First-principles data

When Ba3Pd2Ga2 [Immm, no. 71] is calculated with r2SCAN, the formation energy is -0.6 eV atom⁻¹. When Nb2BAs [P63/mmc, no. 194] is calculated with r2SCAN, the formation energy is -0.8 eV atom⁻¹. When a sheet of TiS3 [Cmcm] (1 layer) is calculated with rVV10, the formation energy is -1.1 eV atom⁻¹. We ran rVV10 on Sc2CuSe [Cmcm, no. 63] (remark: doubtful: it includes the strain energy of another functional's geometry) and found that its formation energy is -0.9 eV atom⁻¹. When EuCd2Sb2 [P-3m1, no. 164] is calculated with PET-OMat-S (machine-learned potential), the formation energy is -0.5 eV atom⁻¹. We ran SevenNet-l3i5 (machine-learned potential) on Mg2MnPd3 [P-3m1, no. 164] (remark: not the ground state) and found that its formation energy is -0.6 eV atom⁻¹. We ran rev-vdW-DF2 on LaPtGe2 [Cmcm, no. 63] (remark: doubtful: it includes the strain energy of another functional's geometry) and found that its formation energy is -0.9 eV atom⁻¹. We ran r2SCAN on La3Pt2Ge4 [C2/m, no. 12] and found that its formation energy is -1.1 eV atom⁻¹. We ran MACE-MPA-0 (machine-learned potential) on half-Heusler TiNiGe [F-43m, no. 216] and found that its formation energy is -0.6 eV atom⁻¹. We ran PET-OMAD-S (machine-learned potential) on Y2AuSi2 [P4/mbm, no. 127] and found that its formation energy is -0.9 eV atom⁻¹. We ran HSE06 on In2Ag4BiSb [Amm2] (remark: doubtful: it includes the strain energy of another functional's geometry) and found that its formation energy is 0.0 eV atom⁻¹. When Y8SnSb3Te4 [R-3m] is calculated with HSE06, the formation energy is -1.5 eV atom⁻¹.